Computed values

formula; space group; case; theory; remark; result
HfO₂ (001) facet (monoclinic, aminated, bridging NH₂ density 3.8 nm⁻², bridging OH density 3.8 nm⁻²) after an areal HCl uptake of 5.7 nm⁻²; -; removal of one surface atom as H2O(g), 1.05 nm² supercell; rev-vdW-DF2//r²SCAN+rVV10; "not checked against measurements; a rebuilt layer, which a real surface needn't reach; an upper bound; the starting surface has a lower form"; removal energy (at the easiest site found, with any ligands taken from the surface) 1.53 eV
the aqueous cleavage of the Si-H bond of SiH3-H by water; -; 3 further explicit waters, in pure water, direct path with no adduct; LC-ωPBE-D3(BJ)/SMD//B3LYP-D4; this method missed its lab check; "Gibbs energy barrier at 25 °C (largest rise from the reactants or any minimum reached first) 126.4 kJ/mol; log10 of the Eyring rate per bond in s⁻¹ (25 °C, in pure water) -9.3"
Gd/Ta co-substituted anatase TiO₂ with 1 Gd and 1 Ta on the Ti sublattice per 8 f.u.; -; lowest-energy configuration found, zero stress, space group P1; r²SCAN+rVV10; "not checked against measurements; 4f levels left out"; calculated band gap 2.53 eV
aqueous cleavage of the Si-O bond of Si(OH)3-OCH3 (a cluster model of deposited SiO2) by OH⁻; -; plus 3 explicit H2O, etchant conc. 1 M, proceeding associatively; PBE0-D3(BJ)/SMD//B3LYP-D4; "this method missed its lab check; the change with temperature is unreliable"; log10 of the Eyring rate per bond in s⁻¹ (80 °C, 1 mol/L of etchant) 4.9
Si DB with N_2O backbonding near the Si₂N₂O/Si(001) interface; -; 3.4 Å into the amorphous Si2N2O from interface 2, total charge 0, reaction: Si-H + HF → Si-F + H2; HISS; "one path at one site in one model; the reactants have a lower arrangement; not checked against measurements"; "forward barrier 1.64 eV; reaction energy (final less initial state) -0.80 eV"
intermediate in the gas-phase ligand-exchange reaction TiI₄ + Al(CH₃)₃ → Ti(CH₃)I₃ + Al(CH₃)₂I; -; singlet state, after bond formation but before bond cleavage; ωB97X-D3(BJ); -; "Ti-I distance (bond that the reaction breaks) 2.84 Å; Ti-I Mayer bond order (bond that the reaction breaks) 0.66; Al-C distance (bond that the reaction breaks) 2.00 Å; Al-C Mayer bond order (bond that the reaction breaks) 0.76; Ti-C distance (bond that the reaction forms) 2.49 Å; Ti-C Mayer bond order (bond that the reaction forms) 0.46"
bare Rh(111); -; C atom (bonded to 3 H and Al, and to Rh of the surface) of intact adsorbed AlMeCl2, coverage 1.01 per nm²; r²SCAN ΔSCF on r²SCAN+rVV10 geometries; its lab check passed, but had no case like this; core-level C 1s binding energy (from the Fermi level, calibrated to one measured line) 283.56 eV
clean tungsten (110) surface; -; "reaction [S]* + TaCl5 → Cl* + [S]TaCl4* at a full inhibitor layer of butanethiol (bound by BuSH → C4H9* + S* + ½ H2; 2.7 per nm²), surface cell area 1.48 nm²"; rev-vdW-DF2//r²SCAN+rVV10; "not checked against measurements; an unconfirmed saddle"; "transition-state energy (relative to the separated reactants) 0.22 eV; activation barrier (from the adsorbed state) 0.98 eV"
a-Si:H with 10 at.% H (H₁₂Si₁₀₈ model); -; one HCl molecule, deepest energy well in a single cell, centered 2.78 Å from the closest atom of the undisturbed matrix, with a closest contact of 2.07 Å between H and Si; rev-vdW-DF2 on r²SCAN+rVV10 geometries; "not checked against measurements; a learned potential made the glass; for the intact gas, which may also react with the glass"; solution energy (from the free gas, negative if bound) 0.23 eV
isolated neutral Cr–I diatomic system; -; lowest state found, positive when the dipole vector (− to +) points toward I; scalar-relativistic r²SCAN; -; "dipole moment (1.3 Å apart) -0.53 D; dipole moment (1.4 Å apart) -1.48 D; dipole moment (1.5 Å apart) -2.05 D; dipole moment (1.6 Å apart) -2.31 D; dipole moment (1.8 Å apart) -2.71 D; dipole moment (2 Å apart) -3.14 D"
orthorhombic lutetium monosilicide; Cmcm, No. 63; silicon on the lutetium site; RPBE + dilute-defect thermodynamics; not checked against measurements; "effective (Arrhenius) formation energy at 300 °C (stoichiometric crystal) 2.46 eV; effective (Arrhenius) formation energy at 300 °C (0.2 at.% excess Lu) 6.17 eV; effective (Arrhenius) formation energy at 300 °C (0.2 at.% excess Si) 0.00 eV"
free-standing GaSe monolayer with O at the Se site; -; -; HSE; not checked against measurements; formation energy when neutral (from O2 gas and solid Se) -1.05 eV
orthorhombic Pt₅Al₃; Pbam, No. 55; r2SCAN-optimized geometry with lattice parameters c < a < b; r²SCAN; -; ballistic conductance per area (across the (111) plane) 0.351 ×10¹⁵ S/m²
underdense amorphous InGaZnO₄ of density 5.24 g/cm³; -; "Ga atom (with a share of the trapped electrons; neighbours O at 1.84, 1.88 and 1.89 Å; nearest metal Zn at 2.56 Å; 1.67 Å from the defect) at an O vacancy holding one H (charge -1; as H on metal; the missing O was bonded to 1 Ga and 2 Zn; nearest metals Zn at 1.3 Å, Zn at 1.6 Å, Ga at 1.7 Å, In at 3.1 Å and Zn at 3.5 Å)"; LAK ΔSCF on r²SCAN geometries; "not checked against measurements; a learned potential made the glass; metals trap two of the electrons, and in HSE06 such forms are almost never as stable as charge +1; without the cell's charged background, about 0.2 eV higher per unit of positive charge"; core-level Ga 2p binding-energy shift (relative to its element's mean in the defect-free film) -0.79 eV
the gas-phase dissociation Hf(SH)3 → Hf(SH)2 + SH; -; -; B2GP-PLYP-D3(BJ)//ωB97X-D3(BJ); not checked against measurements; bond dissociation energy at 0 K 3.90 eV
isolated neutral Ge–Pt diatomic system; -; head-on impact, CM-frame energies, lowest electronic state obtained; scalar-relativistic ωB97M-V; not checked against measurements; "distance of closest approach (at 1000 eV) 0.674 Å; distance of closest approach (at 3000 eV) 0.4988 Å"
bare Cu(111); -; ordered monolayer of the phosphonic acid C12H11O3P (R-PO(OH)2 → RPO3H* + ½ H2, R = biphenyl-4-yl), 4.55 molecules per nm², 2 per cell; optB88-vdW on rev-vdW-DF2 geometries; "this kind of calculation missed its lab check; such changes were mostly too negative; noisy by about 0.05 eV"; change in work function on coating -2.05 eV
Ni2Si; Pnma; -; r²SCAN + Boltzmann transport; this method missed its lab check; "phonon-limited resistivity at 673 K (along a) 39.8 μΩ cm; phonon-limited resistivity at 673 K (along b) 36.0 μΩ cm; phonon-limited resistivity at 673 K (along c) 43.5 μΩ cm; phonon-limited resistivity at 673 K (averaged over directions) 39.5 μΩ cm"
gas-phase reaction Al(hfac)3 → Al(hfac)2 + hfac; -; hfac: hexafluoroacetylacetonato; a collision-limit estimate on ωB97M-V//PBE0-D3(BJ); "not checked against measurements; the program warned about an electronic state"; "log10 of an upper bound on the high-pressure rate constant in s⁻¹ (200 °C) -29.3; log10 of an upper bound on the high-pressure rate constant in s⁻¹ (300 °C) -20.4; log10 of an upper bound on the high-pressure rate constant in s⁻¹ (400 °C) -14.1"
clean molybdenum (110) surface; -; tetrakis(dimethylamido)zirconium adsorbed, surface cell area 1.12 nm²; r²SCAN+rVV10; crowded by its periodic images; "shortest distance from the molecule's Zr to the surface's Mo 2.96 Å; shortest distance from the molecule's N to the surface's Mo 2.27 Å; elongation of the molecule's most stretched Zr-N bond on adsorption 8 %; net Bader charge of the adsorbed molecule -0.47 e"
single interstitial Sb atom in a-Al₂O₃; -; defect charge +1, ensemble average over cells; r²SCAN; a learned potential made the glass; "Bader charge of Sb (at the transition state of migration) 0.61 e; net spin moment (at the transition state of migration) 0 μB; distance from Sb to its nearest atom (at the transition state of migration) 2.06 Å; strain energy of the glass (at the transition state of migration) 6.24 eV"
amorphous Si₂N₂O surface bearing 1.7 NH₂ groups, 3.4 OH groups and 3.4 NH groups per square nanometer; -; etch step (*NH)2(*O)SiF + HF(g) → (*NH)2SiF2 + *OH (HF breaking the Si-O back bond), reactant geometry at the Si center: r(Si-F) = 1.59 Å, r(Si-O) = 1.64 Å, r(Si-N) = 1.69, 1.71 Å, the 1.64 Å bond dissociates, in-plane cell area 1.18 nm²; HSE06-D3(BJ)//r²SCAN+rVV10; "one patch of a glass that a learned potential made; one site of one small amorphous model; the surface is metastable, as it has a lower form"; "calculated gap of the thin slab with its surface states (before the step) 5.19 eV; highest occupied level of the slab (before the step, relative to vacuum) -6.20 eV; lowest unoccupied level of the slab (before the step, relative to vacuum) -1.01 eV; calculated gap of the thin slab with its surface states (at the transition state) 5.26 eV"
H-terminated Si(100)-(2×1) (one H per dimer atom); -; "etch step (*Si)2(*SiH)SiF + HF(g) → (*Si)2SiF2 + *SiH2 (HF breaking the Si-Si dimer bond; doped with As; As in place of a subsurface Si, two bonds from the site), cell area 1.18 nm²"; rev-vdW-DF2//r²SCAN+rVV10; "not checked against measurements; a state is metallic, and so sensitive to the k-mesh"; adsorption energy before reaction (negative if bound) -0.36 eV
amorphous In2O3; -; O atom (bonded to 4 In at 2.08 to 2.27 Å), defect-free, quenched sample 4; HSE06 on r²SCAN geometries; "such values missed their lab check; a learned potential made the glass"; quadrupole coupling C_Q of ¹⁷O -3.07 MHz